Simulation summary

HSE06 on r2SCAN+rVV10 geometries predicts that 2H-MoS2 (P63/mmc) with Sb on 6.25% of the S sites (2.3×10²¹ cm⁻³) (bulk layered crystal, periodic array of neutral dopants, at the undoped r2SCAN+rVV10 lattice, no spin-orbit coupling) (remark: not checked against measurements; a negative gap means that bands overlap; its carriers just fill a band of the ordered array, and might be free in a random alloy) has a computed gap between the doped cell's filled and empty bands (at the sampled k-points) of -0.076 eV.
LAK on r2SCAN geometries predicts that SnO<sub>2</sub> (tetragonal, P42/mnm) with 1.04% Se occupancy of the O site (5.7×10²⁰ cm⁻³) (neutral dopants repeated periodically, r2SCAN lattice constants of the undoped host, site symmetry m (C<sub>s</sub>), SOC neglected) (remark: not checked against measurements; another form is close in energy, and other methods may prefer it; other states lie between the host-like edges) has a computed gap between the doped cell's filled and empty bands (at the sampled k-points) of 1.638 eV.
HSE06 on r2SCAN geometries gives F-43m SiGe containing 7.3×10²⁰ cm⁻³ of Se_Ge defects (3.12% of Ge sites) (long-range-ordered alloy, regularly spaced neutral dopants, constrained to the pristine r2SCAN cell, no SO coupling) (remark: not checked against measurements; its carriers are neither clearly free nor bound) a computed gap between the doped cell's filled and empty bands (at the sampled k-points) of 0.034 eV.
LAK on r2SCAN geometries gives Si3Ge (P-4m2) with Sn on 1.04% of the Si sites (3.8×10²⁰ cm⁻³) (ordered alloy, periodic array of neutral dopants, site beside 2 Si and 2 Ge, at the undoped r2SCAN lattice, site symmetry mm2, no spin-orbit coupling) (remark: not checked against measurements; another form is close in energy, and other methods may prefer it) a computed gap between the doped cell's filled and empty bands (at the sampled k-points) of 0.898 eV.
TASK on r2SCAN geometries predicts that crystalline InGaZnO<sub>4</sub> (R3m) at a substitutional Sb doping level of 3.1×10²¹/cm³ (Ga-site fraction 25%) (periodically doped crystal, Ga and Zn segregated by layer, neutral dopants in a C<sub>s</sub> configuration, cell held at the pristine r2SCAN size and shape, no spin-orbit interaction) (remark: not checked against measurements; other states lie between the host-like edges) has a computed gap between the doped cell's filled and empty bands (at the sampled k-points) of 3.338 eV.